DFT results

Formula & Case & Method & Remark & Work function [eV] \\
\hline
NbPdZn2 & (110) film, slab thickness of about 8 Å, indexed in the ordered cell, Nb atoms nearest the surface replaced with Ti & HSE & doubtful & 4.09 \\